Computed values

(0001) ilmenite-type potassium metaantimonate surface by DFT-r2SCAN => ionisation energy 4.15 eV
(101) TeSO₅ surface (P1̄) by DFT-r2SCAN => ionisation energy 8.12 eV
(101̄) Sr₂SiS₄ surface (P2₁/m) by r2SCAN+rVV10 => ionisation energy 4.71 eV
(010) NaAsS₂ surface (P2₁/c) by DFT-r2SCAN => ionisation energy 5.51 eV
lithium nickel niobium oxide (LiNiNbO₄) (P4₃22), (110) face by DFT-r2SCAN => ionisation energy 5.66 eV
(102) lanthanum copper oxyselenide surface (P4/nmm) by DFT-r2SCAN => ionisation energy 3.65 eV
Ca2PtO4 (Pbam), (110) surface by DFT-r2SCAN => ionisation energy 1.82 eV
strontium magnesium oxide (SrMgO₂) (Pnma), (102) face by DFT-r2SCAN => ionisation energy 3.62 eV
strontium calcium ruthenium oxide (Sr₃CaRu₂O₉) (P2₁/c), (101) face by DFT-r2SCAN => ionisation energy 3.42 eV
(101) indium titanate surface (Pnma) by DFT-r2SCAN => ionisation energy 6.65 eV
(011̄1) Sr₂H₂Te surface (P3̄m1) by DFT-r2SCAN => ionisation energy 4.54 eV
Bi2MoO6 (Aea2), (110) surface by DFT-r2SCAN => ionisation energy 6.30 eV
(013) Sc₂SeS₂ surface (Fddd) by DFT-r2SCAN => ionisation energy 5.81 eV
(100) Cu₂HgSiSe₂S₂ surface (C2) by DFT-r2SCAN => ionisation energy 5.00 eV
(010) CsAsSe₂ surface (P2₁/c) by DFT-r2SCAN => ionisation energy 4.20 eV
strontium hafnium titanium nitride (Sr₈Hf₇TiN₁₆) (C2/m), (121̄) face by DFT-r2SCAN => ionisation energy 2.90 eV